At the rev-vdW-DF2 with spin-orbit coupling level, a 6-layer stack of MoS2 in AbA BcB CaC AbA CaC AbA stacking (bottom-up stacking notation, uppercase anions) (remark: not checked against measurements) shows a layer 6 character of the valence-band maximum (bottom layer = 1) of 6 %, a CB edge position (0.56 of the way from the zone centre to K) vs. top vacuum level of -4.694 eV, a CBM weight on layer 1 from the bottom of 27 %, a CBM weight on layer 2 from the bottom of 37 %, a CBM weight on layer 3 from the bottom of 22 % and a CBM weight on layer 4 from the bottom of 8 %.